According to r2SCAN+U+rVV10, (NH4)2Mn(H2P2O7)2·2H2O (space group P-1) has an electron effective mass at 14° from [011] of 0.50 mₑ, an electron effective mass at 20° from the normal to the bc plane of 0.51 mₑ and an electron effective mass at 24° from [1−11] of 0.53 mₑ. According to r2SCAN+U+rVV10, TlFe2Br8 (space group C2/m) has an electron effective mass at 2° from [10−1] of 3.5 mₑ, a conduction-band effective mass at 26° from the normal to the (001) plane of 7.2 mₑ and an electron m* (∥ b) of 10 mₑ. At the r2SCAN+U level, Mn2VF8 (space group I-42m) shows an effective mass of electrons in the (001) plane of 3.0 mₑ. At the DFT (r2SCAN) level, Ho4TiO4Se4 (space group C2/m) shows an electron m* (∥ b) of 0.21 mₑ, an electron effective mass at 9° from the normal to the bc plane of 1.9 mₑ and an electron mass 9° off the c-axis of 14 mₑ.